Computed values

* low-density amorphous structure of InGaZnO<sub>4</sub> at 5.24 grams per cubic centimetre, O atom (neighbours Zn at 1.94 Å (which has 4 O), In at 2.09 Å (5 O), Zn at 2.10 Å (4 O), In at 2.23 Å (5 O); 2.66 Å from the defect) at interstitial H (charge 0; as H on metal; nearest metals Zn at 1.8 Å, Ga at 3.1 Å, Zn at 3.2 Å, In at 3.2 Å and In at 3.3 Å): HSE06 on r²SCAN geometries (remark: a learned potential made the glass; this form is never the stable one in HSE06) isotropic hyperfine interaction constant of the ¹⁷O nucleus -17.1 MHz, principal ¹⁷O hyperfine coupling constant of smallest magnitude -8.3 MHz, oxygen-17 principal hyperfine parameter A of intermediate magnitude -8.6 MHz, largest-magnitude principal value of the ¹⁷O hyperfine tensor -34.4 MHz